Computed values

- tetragonal ZrMnGe2(101) surface (P4/nmm, No. 129), t_film = 10.4 Å: DFT-PBEsol WF 4.77 eV
- orthorhombic LaPd2Au (Pmma, No. 51): SOGGA (remark: doubtful: it includes the strain energy of another functional's geometry) formation energy per atom -0.68 eV/atom
- NiAs-type SnCu (P6_3/mmc, No. 194), Pd substituting for Sn (Pd_Sn), site fraction 1/16: hybrid DFT (HSE06) N(E) within ~0.4 eV of E_F 0.299 states/eV per atom
- YScInN3 (Pmmn), (010) surface, 7.1 Å film: DFT-PBEsol EA 2.73 eV
- monoclinic Ge9Si5 (Cm, No. 8), neutral Si-on-Ge antisite (Si_Ge) (site 8 of 9), 42-atom supercell: r2SCAN+rVV10 calculated maximum bandgap in the neighbourhood of the Fermi energy 0.679 eV, calculated highest occupied to lowest unoccupied eigenvalue gap 0.679 eV
- GeSi5C5Sn (P3), Al substituting for Si (site 1 of 3), 1 in 15: PET-OMat-S (machine-learned potential) ΔE_sub 0.44 eV
- CsCl-type LiPb: optB88-vdW N(E) within ~0.4 eV of E_F 0.362 states/eV per atom
- orthorhombic Ba3Ag8 (Immm, No. 71): r2SCAN+SOC (remark: doubtful: it includes the strain energy of another functional's geometry) formation energy per atom -0.22 eV/atom
- CsRbAg6Te3S (Cm): hybrid DFT (HSE06) Debye temperature from elastic constants 102.3 K
- monoclinic RbK2TlCl4 (P2/m, No. 10): hybrid DFT (HSE06) calculated maximum bandgap in the neighbourhood of the Fermi energy 5.154 eV, calculated highest occupied to lowest unoccupied eigenvalue gap 5.154 eV
- monoclinic MgCd3Zn2Te5Se (Cm, No. 8): DFT-PBEsol formation energy per atom -0.46 eV/atom
- TiCoSi (P-62m): r2SCAN+SOC N(E) within ~0.4 eV of E_F 0.625 states/eV per atom